Simulation summary

At the r2SCAN level, orthorhombic ordered Mg$_{0.2}$Zn$_{0.8}$O (Imm2, orthorhombic) (uniaxial [010] strain of -1.2%) shows an electron effective mass of 0.23 mₑ.

According to PBEsol, tetragonal ZnSn$_2$CdO$_4$ (zinc tin cadmium oxide) (P4mm, tetragonal) has an electron effective mass of 0.24 mₑ.